Calculated properties

a-InGaO (In:Ga = 1:2), O atom (bonded to 3 Ga; 2.89 Å from the defect) at an O vacancy holding one H (charge -1; as H on metal; the missing O was bonded to 3 Ga; nearest metals Ga at 1.9 Å, Ga at 2.1 Å, Ga at 2.4 Å, Ga at 2.7 Å and Ga at 3.4 Å) by DFT (r2SCAN) (remark: not checked against measurements; a learned potential made the glass; it may ionize in a larger cell; metals trap two of the electrons, and in HSE06 such forms are almost never as stable as charge +1; without the cell's charged background, about 0.2 eV higher per unit of positive charge; with the core hole its sign may differ) → initial-state contribution to the O 1s binding energy shift from the average over O atoms in the defect-free film 0.27 eV, initial-state oxygen 1s core-electron binding energy minus that of the same atom without the defect 0.17 eV
wurtzite GaN in P63mc, B on Ga's site next to Mn on Ga's site, charge -1, C1 symmetry, local vibrational mode: the 6th highest of 7, in a phonon gap by DFT (r2SCAN) (remark: its lab check passed, but had no case like this) → isotopic shift Δν in the harmonic approximation (¹⁰B relative to ¹¹B at the B atom of the defect) 4.7 cm^-1
monoclinic hafnium(IV) oxide, substitutional Nb on the Hf site, charge 0, spin 1/2, about C1 symmetry, nucleus: Hf with 7 O at 2.03 to 2.26 Å, 3.28 Å from the atom with the most spin by r²SCAN on HSE06 geometries → spin-up minus spin-down electron count in the atom's Voronoi cell 0.001 electrons
a-InZnO (In:Zn = 2:1), O atom (bonded to 2 In and 2 Zn at 1.95 to 2.20 Å), melt-quench model no. 5, without defects by DFT (r2SCAN) (remark: such values missed their lab check; a learned potential made the glass) → ¹⁷O QCC (C_Q) -2.02 MHz, electric field gradient asymmetry parameter 0.82
amorphous In-Ga-Zn oxide (In:Ga:Zn = 3:2:1), O atom (neighbours Ga at 1.90 Å (which has 5 O), Zn at 1.97 Å (4 O), In at 2.19 Å (6 O), In at 2.23 Å (6 O)), defect-free, quenched sample 8, 1 eV broadening, energy scale calibrated to ZnO's measured peak by r²SCAN with half a core hole (remark: such values missed their lab check; a learned potential made the glass) → O K-edge onset energy (σ = 0.25 Mb) 532.65 eV, centroid energy of the O K-edge absorption spectrum between 528 and 548 eV 538.88 eV, energy of the 1st of 3 peaks in the oxygen K-edge X-ray absorption spectrum 534.8 eV, absorption peak position E$_{peak}$ at the O K edge (peak 2 of 3) 536.9 eV, O K-edge absorption peak energy (3rd of 3 peaks) 539.5 eV
H-free a-SiO_xC_y with 9 at.% C (cell composition Si$_{42}$C$_{10}$O$_{64}$), reaction Si-C + CH3OH → Si-OCH3 + H-C of one molecule with one Si-C bond, one typical bond, r(Si–C) = 1.92 Å, CN(attacked Si) = 2 O + 2 C, CN(leaving C) = 4 Si, θ at C = 100°, 110°, 113° relative to the bond by r²SCAN on r²SCAN+rVV10 geometries (remark: barely checked against measurements; the glass is a bond-switching model; probably about 0.2 eV too low, to judge by coupled cluster on molecules) → reaction barrier measured from the free molecule and the empty glass 3.58 eV, reaction barrier measured from the molecule's most stable state beside the bond 3.88 eV
W thermal ALD on W(110) with W(C$_{6}$H$_{6}$)$_{2}$ as the precursor and O$_{3}$ as the co-reactant, doses: 10 Pa for 2 s then 100 Pa for 10 s, with 5 s purges by a mean-field microkinetic model on optB88-vdW//rev-vdW-DF2 (worse than guessing on published processes) (remark: this model missed its lab check; the growth of metal is probably false, as such processes give oxides; the model has no sink for the precursor's carbon, so any that stays limits growth; saturation is unsure, as dense layers rebuild the surface; no growth of W, with solid W17O47 favoured; that may be false, as this functional puts deposition too far uphill; the lack of growth may be false, as a ligand can't leave in the model) → net GPC (W, 100 °C) 0.00 atoms/nm², net GPC (W, 200 °C) 0.00 atoms/nm², net GPC (W, 300 °C) 0.00 atoms/nm²
HfB$_{2}$ (hafnium diboride) in P6/mmm, C hopping between interstitial positions by DFT (r2SCAN) (remark: not checked against measurements) → classical energy barrier to three-dimensional migration (no ZPE) 2.21 eV, ZPE-corrected migration barrier for 3D diffusion 2.16 eV